First-principles data

When ZnSe (F-43m) at 6.25% Na occupancy of the Zn site (1.4×10²¹ Na atoms per cm³) (regularly spaced neutral dopants, constrained to the pristine r2SCAN cell, no SO coupling) is calculated with LAK on r²SCAN geometries (remark: not checked against measurements), the number of free holes per dopant is 1.